Relaxed structures from a DFT study of Cu substituting for Al at the Σ7 (321)[-111] symmetric tilt grain boundary in CsCl-type NiAl

They can include metastable forms and reference structures, such as a clean host or a free molecule. Learned potentials proposed many of the starting structures, and made any amorphous part.

A slab (Al101CuNi102), relaxed in r2SCAN with the first 30 atoms held:
204
Lattice="8.267 -6.1864 0 6.6136 6.1864 0 0 0 38.38" pbc="T T F"
Al 2.469 1.008 17.353
Al 7.429 1.008 17.353
Al 12.389 1.008 17.353
Ni 3.372 -1.266 17.664
Ni 8.333 -1.266 17.664
Ni 13.293 -1.266 17.664
Al 5.861 -1.213 17.665
Al 10.822 -1.213 17.665
Al 7.515 4.973 17.665
Ni 8.164 -5.253 17.869
Ni 4.858 0.933 17.869
Ni 9.818 0.933 17.869
Al 9.157 -3.253 18.703
Ni 6.627 -3.219 18.742
Al 5.85 2.933 18.703
Al 10.81 2.933 18.703
Ni 3.32 2.967 18.742
Ni 8.281 2.967 18.742
Ni 4.914 -1.077 19.807
Ni 9.875 -1.077 19.807
Al 2.439 -1.022 19.806
Al 7.399 -1.022 19.806
Al 12.36 -1.022 19.806
Ni 6.568 5.109 19.807
Al 7.417 -4.951 20.29
Al 4.11 1.235 20.29
Al 9.071 1.235 20.29
Ni 1.628 1.28 20.394
Ni 6.588 1.28 20.394
Ni 11.548 1.28 20.394
Al 2.546 0.943 6.488
Al 7.506 0.943 6.488
Al 12.466 0.943 6.488
Ni 8.287 -5.303 6.647
Ni 4.98 0.883 6.647
Ni 9.94 0.883 6.647
Al 5.888 -1.257 7.114
Al 10.848 -1.257 7.115
Al 7.541 4.929 7.114
Ni 3.402 -1.179 7.312
Ni 8.363 -1.179 7.312
Ni 13.323 -1.179 7.312
Al 9.188 -3.422 7.821
Al 5.882 2.765 7.82
Al 10.842 2.765 7.821
Ni 6.739 -3.413 7.937
Ni 3.432 2.774 7.937
Ni 8.393 2.774 7.937
Al 4.208 0.541 8.791
Al 9.168 0.541 8.791
Al 14.128 0.541 8.791
Ni 1.719 0.553 8.776
Ni 6.679 0.553 8.776
Ni 11.64 0.553 8.776
Al 2.57 -1.677 9.488
Ni 5.059 -1.708 9.463
Al 7.531 -1.677 9.488
Ni 10.019 -1.708 9.464
Al 12.491 -1.677 9.488
Ni 6.712 4.479 9.463
Al 5.895 -3.88 10.235
Al 2.588 2.307 10.235
Al 7.548 2.307 10.235
Ni 8.39 -3.879 10.258
Ni 5.083 2.308 10.258
Ni 10.043 2.308 10.258
Al 0.907 0.08 11.031
Ni 3.384 0.081 11.031
Al 5.867 0.08 11.031
Ni 8.344 0.081 11.032
Al 10.827 0.08 11.031
Ni 13.305 0.081 11.031
Al 4.228 -2.114 11.799
Ni 6.704 -2.129 11.773
Al 9.188 -2.114 11.799
Ni 11.664 -2.129 11.773
Al 5.881 4.072 11.799
Ni 8.357 4.058 11.773
Ni 9.999 -4.316 12.544
Ni 6.692 1.871 12.544
Ni 11.652 1.871 12.544
Al 7.526 -4.33 12.554
Al 4.22 1.856 12.554
Al 9.18 1.856 12.554
Al 2.591 -0.36 13.29
Al 7.551 -0.36 13.29
Al 12.512 -0.36 13.29
Ni 5.079 -0.336 13.335
Ni 10.039 -0.336 13.335
Ni 6.732 5.85 13.335
Al 5.884 -2.557 14.078
Ni 8.364 -2.602 14.128
Al 10.844 -2.558 14.078
Ni 5.057 3.585 14.127
Al 7.538 3.629 14.078
Ni 10.018 3.585 14.127
Ni 6.634 -4.76 14.834
Ni 3.327 1.427 14.834
Ni 8.287 1.427 14.835
Al 9.156 -4.796 14.897
Al 5.849 1.391 14.897
Al 10.809 1.391 14.897
Ni 1.854 -0.791 15.539
Ni 6.814 -0.79 15.54
Ni 11.774 -0.79 15.539
Al 4.277 -0.729 15.575
Al 9.237 -0.729 15.575
Al 5.93 5.457 15.575
Ni 5.027 -3.038 16.346
Ni 9.986 -3.039 16.346
Ni 6.68 3.148 16.346
Al 7.508 -3.149 16.428
Al 4.201 3.037 16.428
Al 9.162 3.037 16.428
Al 4.008 -2.75 21.326
Ni 6.446 -2.78 21.259
Al 8.968 -2.751 21.327
Ni 11.407 -2.78 21.262
Al 5.662 3.436 21.329
Ni 8.099 3.406 21.261
Al 0.784 -0.503 21.993
Ni 3.281 -0.479 21.968
Al 5.745 -0.501 21.992
Ni 8.241 -0.479 21.968
Al 10.706 -0.503 21.992
Ni 13.201 -0.479 21.968
Ni 8.152 -4.516 22.726
Ni 4.846 1.671 22.727
Ni 9.808 1.67 22.721
Al 2.38 1.668 22.752
Al 7.341 1.669 22.753
Al 12.301 1.669 22.751
Ni 4.89 -2.285 23.54
Al 7.352 -2.287 23.515
Ni 9.85 -2.286 23.543
Al 12.314 -2.287 23.518
Ni 6.544 3.9 23.548
Al 9.006 3.898 23.517
Ni 1.588 -0.088 24.289
Al 4.059 -0.08 24.294
Ni 6.547 -0.085 24.288
Al 9.019 -0.078 24.292
Ni 11.507 -0.086 24.286
Al 13.98 -0.08 24.293
Al 8.997 -4.068 25.032
Ni 3.213 2.124 25.05
Al 5.693 2.12 25.042
Al 10.65 2.12 25.032
Ni 6.518 -4.062 25.051
Ni 8.174 2.125 25.053
Ni 3.227 -1.85 25.816
Al 5.71 -1.845 25.829
Ni 8.191 -1.848 25.812
Al 10.672 -1.846 25.832
Ni 4.885 4.338 25.82
Al 7.363 4.339 25.838
Ni 8.176 -5.824 26.602
Al 2.395 0.36 26.592
Ni 4.869 0.358 26.601
Al 7.354 0.363 26.588
Ni 9.829 0.362 26.598
Al 12.315 0.361 26.587
Ni 4.846 -3.621 27.319
Al 7.334 -3.62 27.334
Ni 9.798 -3.621 27.318
Al 4.025 2.564 27.335
Al 8.987 2.567 27.339
Ni 6.495 2.567 27.35
Al 4.061 -1.397 28.134
Ni 6.554 -1.399 28.133
Al 9.02 -1.395 28.134
Ni 11.516 -1.394 28.137
Al 5.714 4.79 28.138
Ni 8.206 4.787 28.147
Al 9.006 -5.38 28.886
Ni 3.236 0.777 28.909
Al 5.7 0.796 28.885
Ni 8.186 0.783 28.897
Al 10.658 0.804 28.882
Ni 13.146 0.778 28.901
Al 5.674 -3.171 29.573
Ni 8.141 -3.151 29.589
Al 10.623 -3.174 29.567
Ni 4.823 3.017 29.57
Al 7.323 3.022 29.61
Ni 9.817 3.033 29.579
Ni 4.903 -0.937 30.444
Ni 9.875 -0.937 30.432
Ni 6.585 5.272 30.417
Al 12.348 -0.962 30.565
Al 2.409 -0.937 30.563
Al 7.358 -0.934 30.554
Ni 1.569 1.293 31.064
Ni 6.541 1.281 31.06
Ni 11.5 1.288 31.053
Al 9.03 1.219 31.244
Al 7.369 -4.973 31.263
Al 4.074 1.254 31.259
Ni 6.452 -2.828 31.715
Ni 11.352 -2.819 31.702
Ni 8.129 3.356 31.735
Cu 5.629 3.422 31.78
Al 4.017 -2.777 31.881
Al 8.961 -2.766 31.88

A slab (Al101CuNi102), relaxed in r2SCAN with the first 30 atoms held:
204
Lattice="8.267 -6.1864 0 6.6136 6.1864 0 0 0 38.38" pbc="T T F"
Al 2.469 1.008 17.353
Al 7.429 1.008 17.353
Al 12.389 1.008 17.353
Ni 3.372 -1.266 17.664
Ni 8.333 -1.266 17.664
Ni 13.293 -1.266 17.664
Al 5.861 -1.213 17.665
Al 10.822 -1.213 17.665
Al 7.515 4.973 17.665
Ni 8.164 -5.253 17.869
Ni 4.858 0.933 17.869
Ni 9.818 0.933 17.869
Al 9.157 -3.253 18.703
Ni 6.627 -3.219 18.742
Al 5.85 2.933 18.703
Al 10.81 2.933 18.703
Ni 3.32 2.967 18.742
Ni 8.281 2.967 18.742
Ni 4.914 -1.077 19.807
Ni 9.875 -1.077 19.807
Al 2.439 -1.022 19.806
Al 7.399 -1.022 19.806
Al 12.36 -1.022 19.806
Ni 6.568 5.109 19.807
Al 7.417 -4.951 20.29
Al 4.11 1.235 20.29
Al 9.071 1.235 20.29
Ni 1.628 1.28 20.394
Ni 6.588 1.28 20.394
Ni 11.548 1.28 20.394
Al 7.51 0.925 6.498
Al 12.458 0.934 6.489
Al 2.509 1.032 6.56
Ni 8.265 -5.272 6.672
Ni 4.972 0.889 6.656
Ni 9.952 0.858 6.652
Al 5.876 -1.264 7.105
Al 10.806 -1.317 7.143
Al 7.524 4.952 7.121
Ni 3.384 -1.16 7.307
Ni 8.342 -1.195 7.301
Ni 13.308 -1.18 7.321
Al 5.9 2.767 7.82
Al 10.849 2.769 7.809
Ni 6.743 -3.422 7.926
Cu 9.259 -3.413 7.862
Ni 8.397 2.777 7.93
Ni 3.496 2.783 7.959
Ni 1.709 0.525 8.803
Al 4.209 0.537 8.797
Ni 6.677 0.542 8.78
Al 9.16 0.531 8.785
Ni 11.632 0.544 8.772
Al 14.132 0.549 8.796
Al 2.572 -1.678 9.487
Ni 5.061 -1.702 9.469
Al 7.548 -1.699 9.47
Ni 10.026 -1.681 9.506
Al 12.497 -1.669 9.503
Ni 6.716 4.482 9.476
Al 5.894 -3.88 10.222
Al 2.579 2.315 10.213
Al 7.549 2.304 10.229
Ni 10.045 2.309 10.245
Ni 8.389 -3.884 10.27
Ni 5.085 2.309 10.255
Al 0.904 0.074 11.045
Ni 3.379 0.084 11.029
Al 5.867 0.077 11.031
Ni 8.341 0.076 11.026
Al 10.826 0.083 11.034
Ni 13.305 0.091 11.034
Al 4.228 -2.112 11.794
Ni 6.707 -2.134 11.762
Al 9.187 -2.112 11.806
Ni 11.662 -2.132 11.779
Ni 8.358 4.05 11.773
Al 5.881 4.074 11.8
Ni 10.003 -4.316 12.536
Al 4.22 1.855 12.549
Ni 6.693 1.868 12.537
Al 9.18 1.853 12.549
Ni 11.653 1.871 12.536
Al 7.53 -4.328 12.551
Al 2.589 -0.361 13.29
Al 7.548 -0.361 13.289
Al 12.509 -0.359 13.291
Ni 5.076 -0.335 13.335
Ni 10.038 -0.333 13.341
Ni 6.73 5.851 13.342
Al 5.884 -2.556 14.074
Ni 8.362 -2.601 14.128
Al 10.842 -2.557 14.081
Ni 5.054 3.586 14.123
Al 7.536 3.628 14.078
Ni 10.016 3.583 14.12
Ni 6.634 -4.758 14.832
Ni 3.326 1.428 14.832
Ni 8.287 1.426 14.834
Al 9.157 -4.795 14.895
Al 5.849 1.391 14.893
Al 10.81 1.392 14.896
Ni 1.853 -0.79 15.54
Ni 6.814 -0.789 15.541
Ni 11.774 -0.788 15.541
Al 4.275 -0.73 15.573
Al 9.236 -0.729 15.576
Al 5.929 5.457 15.576
Ni 5.027 -3.038 16.343
Ni 9.985 -3.039 16.346
Ni 6.68 3.147 16.346
Al 7.508 -3.149 16.428
Al 4.201 3.038 16.427
Al 9.162 3.039 16.426
Al 4.008 -2.751 21.327
Ni 6.446 -2.78 21.26
Al 8.969 -2.751 21.327
Ni 11.406 -2.78 21.26
Al 5.662 3.436 21.327
Ni 8.099 3.406 21.26
Al 0.785 -0.503 21.992
Ni 3.281 -0.479 21.967
Al 5.745 -0.502 21.992
Ni 8.241 -0.479 21.967
Al 10.705 -0.502 21.992
Ni 13.201 -0.479 21.967
Ni 8.153 -4.515 22.727
Ni 4.846 1.671 22.727
Ni 9.807 1.671 22.727
Al 2.381 1.668 22.752
Al 7.341 1.668 22.752
Al 12.302 1.668 22.752
Ni 4.891 -2.286 23.544
Al 7.353 -2.288 23.515
Ni 9.851 -2.286 23.544
Al 12.314 -2.288 23.515
Ni 6.544 3.9 23.544
Al 9.007 3.899 23.516
Ni 1.589 -0.088 24.286
Al 4.06 -0.08 24.293
Ni 6.55 -0.088 24.286
Al 9.021 -0.08 24.293
Ni 11.51 -0.088 24.286
Al 13.981 -0.08 24.293
Al 9 -4.068 25.035
Al 5.693 2.118 25.035
Al 10.653 2.118 25.035
Ni 6.523 -4.063 25.052
Ni 3.216 2.123 25.052
Ni 8.176 2.123 25.052
Ni 3.231 -1.85 25.814
Al 5.711 -1.846 25.832
Ni 8.191 -1.85 25.814
Al 10.671 -1.846 25.832
Ni 4.884 4.337 25.814
Al 7.365 4.34 25.832
Ni 8.175 -5.825 26.602
Al 2.395 0.36 26.587
Ni 4.869 0.362 26.602
Al 7.356 0.36 26.587
Ni 9.829 0.362 26.602
Al 12.316 0.36 26.587
Ni 4.845 -3.622 27.323
Al 7.336 -3.621 27.339
Ni 9.805 -3.622 27.323
Al 4.029 2.565 27.339
Ni 6.498 2.565 27.324
Al 8.989 2.565 27.339
Al 4.061 -1.402 28.136
Ni 6.553 -1.397 28.135
Al 9.021 -1.401 28.136
Ni 11.513 -1.397 28.135
Al 5.714 4.785 28.136
Ni 8.207 4.789 28.135
Al 9.004 -5.382 28.884
Ni 3.228 0.773 28.905
Al 5.697 0.804 28.884
Ni 8.188 0.773 28.905
Al 10.657 0.804 28.884
Ni 13.148 0.773 28.905
Al 5.677 -3.171 29.575
Ni 8.15 -3.157 29.597
Al 10.637 -3.171 29.575
Ni 4.843 3.03 29.597
Al 7.33 3.016 29.575
Ni 9.803 3.03 29.598
Ni 4.909 -0.939 30.438
Ni 9.869 -0.94 30.438
Ni 6.563 5.247 30.438
Al 2.399 -0.943 30.556
Al 7.359 -0.943 30.556
Al 12.319 -0.943 30.556
Ni 1.572 1.298 31.057
Ni 6.532 1.298 31.057
Ni 11.492 1.298 31.057
Al 7.365 -4.97 31.258
Al 4.058 1.216 31.258
Al 9.018 1.216 31.258
Ni 6.455 -2.831 31.721
Ni 11.415 -2.831 31.721
Ni 8.109 3.356 31.721
Al 4.021 -2.768 31.886
Al 8.981 -2.768 31.886
Al 5.675 3.419 31.886

A slab (Al101CuNi102), relaxed in r2SCAN with the first 30 atoms held:
204
Lattice="8.267 -6.1864 0 6.6136 6.1864 0 0 0 38.38" pbc="T T F"
Al 2.469 1.008 17.353
Al 7.429 1.008 17.353
Al 12.389 1.008 17.353
Ni 3.372 -1.266 17.664
Ni 8.333 -1.266 17.664
Ni 13.293 -1.266 17.664
Al 5.861 -1.213 17.665
Al 10.822 -1.213 17.665
Al 7.515 4.973 17.665
Ni 8.164 -5.253 17.869
Ni 4.858 0.933 17.869
Ni 9.818 0.933 17.869
Al 9.157 -3.253 18.703
Ni 6.627 -3.219 18.742
Al 5.85 2.933 18.703
Al 10.81 2.933 18.703
Ni 3.32 2.967 18.742
Ni 8.281 2.967 18.742
Ni 4.914 -1.077 19.807
Ni 9.875 -1.077 19.807
Al 2.439 -1.022 19.806
Al 7.399 -1.022 19.806
Al 12.36 -1.022 19.806
Ni 6.568 5.109 19.807
Al 7.417 -4.951 20.29
Al 4.11 1.235 20.29
Al 9.071 1.235 20.29
Ni 1.628 1.28 20.394
Ni 6.588 1.28 20.394
Ni 11.548 1.28 20.394
Al 2.545 0.944 6.488
Al 7.506 0.943 6.488
Al 12.466 0.943 6.488
Ni 8.287 -5.303 6.647
Ni 4.98 0.883 6.647
Ni 9.94 0.883 6.647
Al 5.888 -1.257 7.114
Al 10.848 -1.257 7.114
Al 7.541 4.929 7.114
Ni 3.402 -1.179 7.312
Ni 8.363 -1.179 7.312
Ni 13.323 -1.179 7.312
Al 9.188 -3.422 7.82
Al 5.882 2.765 7.82
Al 10.842 2.765 7.82
Ni 6.739 -3.413 7.937
Ni 3.432 2.774 7.937
Ni 8.393 2.774 7.937
Al 4.208 0.541 8.791
Al 9.168 0.541 8.791
Al 14.128 0.541 8.791
Ni 1.719 0.553 8.775
Ni 6.679 0.553 8.775
Ni 11.639 0.553 8.775
Al 2.57 -1.677 9.488
Ni 5.059 -1.708 9.463
Al 7.531 -1.677 9.488
Ni 10.019 -1.708 9.463
Al 12.491 -1.677 9.488
Ni 6.712 4.479 9.463
Al 5.895 -3.88 10.235
Al 2.588 2.307 10.235
Al 7.548 2.307 10.235
Ni 8.39 -3.879 10.258
Ni 5.083 2.308 10.258
Ni 10.043 2.308 10.258
Al 0.907 0.08 11.031
Ni 3.384 0.081 11.031
Al 5.867 0.08 11.031
Ni 8.344 0.081 11.031
Al 10.827 0.08 11.031
Ni 13.305 0.081 11.031
Al 4.228 -2.114 11.799
Ni 6.704 -2.129 11.773
Al 9.188 -2.114 11.799
Ni 11.664 -2.129 11.772
Al 5.881 4.073 11.799
Ni 8.357 4.058 11.772
Ni 9.998 -4.316 12.544
Ni 6.692 1.871 12.544
Ni 11.652 1.871 12.544
Al 7.526 -4.33 12.554
Al 4.22 1.857 12.554
Al 9.18 1.856 12.553
Al 2.591 -0.36 13.29
Al 7.551 -0.36 13.29
Al 12.512 -0.36 13.29
Ni 5.079 -0.336 13.335
Ni 10.039 -0.336 13.335
Ni 6.733 5.85 13.335
Al 5.884 -2.558 14.078
Ni 8.364 -2.602 14.127
Al 10.844 -2.558 14.078
Ni 5.057 3.585 14.127
Al 7.538 3.629 14.078
Ni 10.018 3.585 14.127
Ni 6.634 -4.76 14.834
Ni 3.327 1.426 14.834
Ni 8.287 1.427 14.834
Al 9.156 -4.796 14.897
Al 5.849 1.391 14.897
Al 10.81 1.391 14.897
Ni 1.854 -0.791 15.539
Ni 6.814 -0.79 15.54
Ni 11.774 -0.791 15.539
Al 4.277 -0.73 15.575
Al 9.237 -0.729 15.575
Al 5.93 5.457 15.575
Ni 5.026 -3.038 16.346
Ni 9.987 -3.039 16.346
Ni 6.68 3.148 16.346
Al 7.508 -3.149 16.428
Al 4.201 3.037 16.428
Al 9.161 3.037 16.428
Al 4.007 -2.75 21.326
Ni 6.445 -2.78 21.26
Al 8.968 -2.751 21.328
Ni 11.407 -2.78 21.261
Al 5.662 3.436 21.328
Ni 8.099 3.407 21.26
Al 0.785 -0.502 21.993
Ni 3.281 -0.479 21.968
Al 5.745 -0.501 21.992
Ni 8.241 -0.479 21.967
Al 10.705 -0.502 21.993
Ni 13.201 -0.479 21.967
Ni 8.151 -4.515 22.728
Ni 4.845 1.672 22.726
Ni 9.805 1.671 22.724
Al 2.379 1.669 22.753
Al 7.34 1.67 22.753
Al 12.3 1.669 22.751
Ni 4.889 -2.284 23.541
Al 7.353 -2.287 23.516
Ni 9.848 -2.284 23.545
Al 12.313 -2.287 23.517
Ni 6.544 3.902 23.546
Al 9.005 3.899 23.515
Ni 1.587 -0.088 24.29
Al 4.059 -0.078 24.295
Ni 6.546 -0.084 24.286
Al 9.018 -0.078 24.294
Ni 11.506 -0.086 24.287
Al 13.979 -0.081 24.294
Ni 6.52 -4.064 25.047
Al 8.998 -4.067 25.037
Ni 3.214 2.125 25.049
Al 5.691 2.12 25.037
Al 10.65 2.12 25.032
Ni 8.173 2.127 25.051
Ni 3.228 -1.849 25.813
Al 5.709 -1.846 25.827
Ni 8.191 -1.849 25.817
Al 10.671 -1.846 25.834
Ni 4.885 4.338 25.819
Al 7.364 4.34 25.842
Ni 8.172 -5.827 26.604
Al 2.393 0.361 26.588
Ni 4.871 0.361 26.609
Al 7.354 0.365 26.587
Ni 9.829 0.364 26.604
Al 12.314 0.36 26.589
Ni 4.843 -3.622 27.316
Al 7.333 -3.622 27.333
Ni 9.804 -3.623 27.331
Al 4.027 2.569 27.334
Ni 6.494 2.56 27.334
Al 8.988 2.572 27.339
Al 4.06 -1.401 28.132
Ni 6.552 -1.395 28.119
Al 9.019 -1.396 28.136
Ni 11.512 -1.396 28.143
Al 5.716 4.785 28.141
Ni 8.213 4.797 28.157
Al 8.994 -5.383 28.889
Ni 3.209 0.778 28.872
Al 5.678 0.804 28.908
Ni 8.186 0.786 28.892
Al 10.653 0.812 28.882
Ni 13.146 0.774 28.904
Al 5.677 -3.174 29.566
Ni 8.143 -3.153 29.585
Al 10.635 -3.179 29.577
Ni 4.84 3.05 29.588
Al 7.333 3.015 29.578
Ni 9.802 3.043 29.6
Ni 4.925 -0.986 30.412
Ni 9.873 -0.929 30.433
Ni 6.568 5.236 30.449
Al 7.365 -0.943 30.538
Al 2.442 -0.886 30.603
Al 12.321 -0.939 30.561
Ni 1.541 1.317 31.057
Ni 6.563 1.286 31.053
Ni 11.489 1.299 31.056
Cu 4.069 1.221 31.151
Al 7.364 -4.965 31.259
Al 9.015 1.229 31.251
Ni 6.453 -2.821 31.71
Ni 11.393 -2.822 31.703
Ni 8.107 3.383 31.717
Al 4.024 -2.765 31.892
Al 8.965 -2.746 31.88
Al 5.642 3.349 31.867
